Compound & Space group & System & Functional & Remark & Minimum principal value of the onsite force-constant tensor Φ$_{ii}$ of the boron atom [eV/Å²] & Intermediate principal on-site spring constant k$_{mid}$ of boron [eV/Å²] & on-site force constant of B along the stiffest direction [eV/Å²] \\
\hline
β-Si3N4 & P63/m & B on Si's site, neutral, 1 unpaired electron & PBEsol & sensitive to a small gap between the defect's levels & 14.1 & 21.4 & 21.7 \\